DFT results

Task: estimate the HISS result for the (10-10) face of CoAl<sub>6</sub>Ge<sub>2</sub> (#189) (5.7 Å slab) (remark: doubtful: it includes the strain energy of another functional's geometry).
Answer: surface energy per unit area 0.88 J/m^2

Task: estimate the PET-OMAD-S (machine-learned potential) result for the (001) surface of ZnAs2 (P43212) (4.8 Å film).
Answer: surface energy per unit area 0.41 J/m^2

Q: What does HSE06 hybrid DFT give for the (001) face of Pt<sub>2</sub>Cu<sub>5</sub> (#15) (17.0 Å slab) (remark: doubtful: it includes the strain energy of another functional's geometry)?
A: The surface energy per unit area is 1.82 J/m^2.

Task: estimate the AM05 result for the (110) face of RhPtCu<sub>4</sub> (#123) (7.7 Å slab) (remark: doubtful: it includes the strain energy of another functional's geometry).
Answer: surface energy per unit area 2.31 J/m^2

Task: estimate the r²SCAN+SOC result for the (100) face of HfAgGe<sub>2</sub> (#129) (9.6 Å slab) (remark: doubtful: it includes the strain energy of another functional's geometry).
Answer: surface energy per unit area 1.60 J/m^2

Task: estimate the r2SCAN meta-GGA result for the (010) face of Ga<sub>4</sub>NP<sub>2</sub>As (#8) (3.7 Å slab).
Answer: surface energy per unit area 0.55 J/m^2

Task: estimate the DFT (PBEsol) result for the (11-20) face of Cr<sub>2</sub>Mn (#164) (9.8 Å slab).
Answer: surface energy per unit area 3.45 J/m^2

Task: estimate the r2SCAN meta-GGA result for the (100) face of MgPt<sub>2</sub>Ni (#139) (7.8 Å slab).
Answer: surface energy per unit area 1.83 J/m^2

Task: estimate the mBEEF result for the (100) face of Mg<sub>8</sub>In<sub>3</sub> (#12) (9.6 Å slab) (remark: doubtful: it includes the strain energy of another functional's geometry).
Answer: surface energy per unit area 0.78 J/m^2

Q: What does vdW-DF-C09 give for the (100) face of MgTl<sub>2</sub>Cl<sub>4</sub> (#12) (11.6 Å slab) (remark: doubtful: it includes the strain energy of another functional's geometry)?
A: The surface energy per unit area is 0.26 J/m^2.

Q: What does BEEF-vdW give for the (10-10) face of Mg<sub>3</sub>PtGa<sub>3</sub>Ge<sub>2</sub> (#189) (5.8 Å slab) (remark: doubtful: it includes the strain energy of another functional's geometry)?
A: The surface energy per unit area is 0.74 J/m^2.

Task: estimate the rev-vdW-DF2 result for the (110) face of Sr<sub>2</sub>Ir (#225) (10.1 Å slab) (remark: doubtful: it includes the strain energy of another functional's geometry).
Answer: surface energy per unit area 0.76 J/m^2

Q: What does SevenNet-0 (machine-learned potential) give for the (110) face of Ti<sub>2</sub>FeIr (#225) (6.4 Å slab)?
A: The surface energy per unit area is 1.63 J/m^2.

Q: What does PET-MAD-S 1.6 (machine-learned potential) give for the (10-10) face of Sr<sub>6</sub>SiSn<sub>2</sub> (#189) (7.5 Å slab)?
A: The surface energy per unit area is 0.67 J/m^2.

Q: What does r²SCAN+D3(BJ)-ATM give for the (101) surface of ZrTiPd (P4/mmm) (12.2 Å film)?
A: The surface energy per unit area is 2.27 J/m^2.

Task: estimate the r2SCAN meta-GGA result for the (100) face of AuCd-type NbPt (9.2 Å slab).
Answer: surface energy per unit area 2.27 J/m^2

Q: What does HISS give for the (11-20) surface of Ba2NiCu (R3m) (4.3 Å film) (remark: doubtful: it includes the strain energy of another functional's geometry)?
A: The surface energy per unit area is 0.45 J/m^2.

Q: What does PET-OMAD-S+D3(BJ) (machine-learned potential) give for the (10-10) face of Rb<sub>2</sub>NaIrBr<sub>6</sub> (#164) (6.4 Å slab)?
A: The surface energy per unit area is 0.23 J/m^2.

Task: estimate the SevenNet-l3i5 (machine-learned potential) result for the (100) face of D022 TaNi<sub>3</sub> (#139) (3.6 Å slab).
Answer: surface energy per unit area 1.93 J/m^2

Task: estimate the DFT-LDA result for the (100) face of SrHN (#63) (12.9 Å slab) (remark: doubtful: it includes the strain energy of another functional's geometry).
Answer: surface energy per unit area 0.57 J/m^2

Q: What does r²SCAN+rVV10 give for the (11-20) face of BeZnTe<sub>2</sub> (#156) (8.2 Å slab)?
A: The surface energy per unit area is 0.41 J/m^2.

Q: What does HSE06 hybrid DFT give for the (11-20) surface of Ru (R-3m) (4.0 Å film) (remark: doubtful: it includes the strain energy of another functional's geometry)?
A: The surface energy per unit area is 3.36 J/m^2.

Q: What does SevenNet-l3i5 (machine-learned potential) give for the (010) face of Cs<sub>2</sub>CaClI<sub>3</sub> (#71) (15.1 Å slab)?
A: The surface energy per unit area is 0.08 J/m^2.

Task: estimate the r²SCAN+rVV10 result for the (11-20) face of Sc<sub>4</sub>NiCu<sub>2</sub>Ga (#166) (11.4 Å slab).
Answer: surface energy per unit area 1.58 J/m^2